a single Ir adatom on Ir(111) with Pd in a quarter of its top layer by r2SCAN+rVV10 (remark: the added element's arrangement is assumed) → distance to the nearest Ir atom (at the easiest hop's saddle) 2.34 Å, height above the clean surface's outermost atom (at the easiest hop's saddle) 1.83 Å, Bader charge (at the easiest hop's saddle) -0.04 e, magnitude of its Hirshfeld spin moment (at the easiest hop's saddle) 1.44 μB